DFT results

We ran r2SCAN+rVV10 on Bi4LaScY2 in P2/m (remark: metallic, and in good metals electrons carry most of the heat) and found that its Pugh ratio (K/G) is 1.72, its longitudinal acoustic velocity is 3.63 km/s, its transverse sound velocity is 2.08 km/s, its average sound speed v_avg is 2.31 km/s, its ΘD is 218 K and its amorphous limit of the lattice thermal conductivity is 0.44 W m⁻¹ K⁻¹.

When K2NaNpBr8 in P2/m is calculated with r2SCAN+rVV10 shifted to the HSE06 gap, the 589 nm refractive index along an indicatrix axis inclined at 32° to a is 1.84, the refractive index for 589 nm light polarised parallel to the b-axis is 1.89 and the refractive index at 31° from [001] at a wavelength of 589 nm is 2.03.

We ran r2SCAN+U+rVV10 on Cl8Fr3Mn2 in C2/m and found that its net spin moment is 0.69 μB per atom.

We ran HSE on Ag2BiCsS3 in P2_1/c and found that its theoretical bandgap is 1.74 eV.

When Li4Np3S8 in R-3m is calculated with r²SCAN, the net spin moment is 0.00 μB per atom.

We ran HSE on Br8CsFe2Pd in P1 and found that its theoretical minimum vertical gap between the valence and conduction bands is 1.46 eV.

We ran r²SCAN on AlPd2Y2 in Immm and found that its reflectivity at 450 nm is 38 %, its reflectivity at 550 nm is 57 %, its reflectivity at 633 nm is 65 % and its reflectivity at 650 nm is 66 %.

We ran r2SCAN+rVV10 on TlN2F in Cm and found that its theoretical minimum vertical gap between the valence and conduction bands is 3.70 eV and its theoretical electronic band gap Eg with SOC included is 3.33 eV.

We ran HSE on Na6(SO4)2IF in Fm-3m and found that its theoretical minimum vertical gap between the valence and conduction bands is 6.83 eV, its theoretical electronic band gap Eg with SOC included is 6.73 eV and its theoretical spin-orbit-corrected direct band-gap energy is 6.83 eV.

We ran r²SCAN on RbLiInF5 in C2/c and found that its electric field gradient Vzz at Rb is 6.45 ×10²¹ V/m², its Rb quadrupolar asymmetry parameter ηQ is 0.22, its unsigned quadrupole coupling constant (QCC) of Rb is 20.8 MHz, its maximum rubidium nuclear quadrupole resonance (NQR) frequency is 10.5 MHz, its electric field gradient Vzz at Li is -0.021 ×10²¹ V/m² and its Li quadrupolar asymmetry parameter ηQ is 0.93.

When Al2Ca4Mg in R-3m is calculated with r²SCAN, the absorptive part of the interband relative permittivity at 3 eV is 8.5 and the absorptive part of the interband relative permittivity at 5 eV is 2.6.

We ran r2SCAN+rVV10 on LaNaSe4 in P4/nbm and found that its unsigned quadrupole coupling constant (QCC) of La is 3.10 MHz, its maximum lanthanum nuclear quadrupole resonance (NQR) frequency is 0.664 MHz, its electric field gradient Vzz at Se is 54.8 ×10²¹ V/m² and its Se quadrupolar asymmetry parameter ηQ is 0.08.